Simulation summary

Compound	Symmetry	System	Theory	Remark	Result
ordered Cs0.5Rb0.5BaCl3	#123	-	DFT-PBEsol	-	theoretical band gap Eg 4.52 eV
CaMnCoP2	I-4m2	-	DFT-PBE	-	mean density of states in a window of roughly ±0.2 eV centred on EF 0.431 states/eV per atom
ordered Hf0.5Ti0.5O2	#13	-0.8% biaxial strain in the (001) plane	DFT-PBE	-	volume 11.3 Å3/atom
ordered In0.5Al0.5Sb	#160	-1% uniaxial strain along [0001]	DFT-PBEsol	-	theoretical lowest direct bandgap 0.196 eV
Na6InAuS4	#148	-	DFT-PBEsol	-	ΔEf -0.74 eV atom⁻¹
double perovskite Cs2CuBiCl6	-	at 2 GPa	optB88-vdW	-	electron effective mass 0.39 m_0
ordered Sn0.5Si0.5C	#156	-	PET-MAD-S 1.6+D3(BJ) (machine-learned potential)	-	second-order elastic constant C44 98.17 GPa
Ti2CuAl	#47	-	DFT-PBE	without LO-TO splitting	maximum zone-center phonon frequency (no LO-TO splitting) 331 cm-1
LaB2C2	P4/mbm	+1.5% uniaxial strain along [110]	RPBE	-	mean density of states in a window of roughly ±0.2 eV centred on EF 0.194 states/eV per atom
TaVSi4	#3	+1% biaxial strain in the (100) plane	DFT (LDA)	-	a-axis length 4.607 angstrom; b 12.93 angstrom; lattice constant c 4.675 angstrom; ρ 7.109 g/cm^3; mean nearest-neighbor separation 2.505 angstrom; smallest first-neighbour distance of silicon 2.458 angstrom
ordered AgIn0.5Ga0.5Te2	#40	+2% biaxial strain in the (001) plane	DFT-PBE	-	mean density of states in a window of roughly ±0.4 eV centred on EF 0.209 states/eV per atom; elastic strain energy 2.888 meV per atom; mean in-plane stress σ∥ (positive = tensile) 0.672 GPa
silver metaphosphate	#160	-	DFT-PBEsol	-	ΔEf -1.16 eV atom⁻¹
RhCo2Ni	#156	-	PET-OMat-S (machine-learned potential)	without LO-TO splitting	maximum zone-center phonon frequency (no LO-TO splitting) 286 cm-1
Cu2InGaO4	P-3m1	+1.2% biaxial strain in the (0001) plane	RPBE	-	theoretical lowest direct bandgap 1.060 eV
Cd2AsBr	-	two-dimensional structure, +1.6% uniaxial strain in its plane, at right angles to a shortest lattice vector	DFT-PBEsol	-	work function 4.69 eV
Mg2SnSiO6	R3	+3% biaxial strain in the (0001) plane, other dimensions held	PBE0	-	theoretical band gap Eg 5.24 eV